1. Ba2TaSnO6 in P4/mmm: LAK theoretical band gap Eg 0.00 eV
2. Co4CuNi3 in P2/m: r²SCAN net magnetic moment μ 1.19 μ_B/atom
3. CoGeIn2O6 in R3: r²SCAN volume 11.1 Å³ per atom
4. Mn8TiV3 in P-4m2: PBEsol mean density of states in a window of roughly ±0.4 eV centred on EF 1.479 states/eV per atom